Simulation summary

r2SCAN on r2SCAN+rVV10 geometries gives a free-standing (111) slab of polar orthorhombic (Pca21) Hf$_{0.5}$Zr$_{0.5}$O$_2$ with 5 cation layers (polar c axis, layer-by-layer Hf/Zr ordering, 3 adsorbed H$_2$O per face per 45 Å² surface unit cell) (remark: not checked against measurements; sensitive to the arrangement of H) a vacuum level at the polarization's positive face minus that at its negative face of -1.80 eV. r2SCAN on r2SCAN+rVV10 geometries predicts that a free-standing (111) film of 5 cation layers cut from polar orthorhombic (Pca21) ZrO2 (polar axis c, at -3% biaxial strain, with 1 × (OH⁻ added on the positive face and H⁺ added on the negative face) per 43 Å² cell) (remark: not checked against measurements; sensitive to the arrangement of H) has a vacuum level at the polarization's positive face minus that at its negative face of -0.07 eV.